With WC, we obtain for CuV₂ (Fmmm) (+2.4% equibiaxial strain in (001)) (remark: doubtful: the k-mesh, or the interpolation on it, may be too coarse) a N(E) within ~0.2 eV of E_F of 0.886 states/eV per atom. Calculations on Sn₂Mn₂Sm (I4/mmm) with SevenNet-0 (machine-learned potential) (remark: not the ground state) yield a frequency of the lowest Γ-point optical mode (negative values denote imaginary frequencies) of 49.40 cm-1.